Task: estimate the HSE06@PBE result for HfSnSi₂O₈ (Immm, no. 71).
Answer: calculated minimum direct band gap 4.130 eV

Task: estimate the LDA result for MnFe₂Co₄Ni₅ (Pmmm, no. 47) (+2.4% uniaxial strain along [001]).
Answer: electronic density of states near the Fermi level (within about 0.4 eV) 1.215 states/eV per atom, spin polarization P close to the Fermi level -10.00 % and highest spin moment of any atom 2.595 Bohr magnetons

Task: estimate the LDA result for titanium monosilicide (Cmmm, no. 65) (+2% uniaxial strain along [100], other dimensions held) (remark: without LO-TO splitting).
Answer: highest Γ-point phonon frequency 359 cm⁻¹

Q: What does PBE give for KBiZr2O6 (Pmm2)?
A: The volume per atom is 15 Å³ per atom.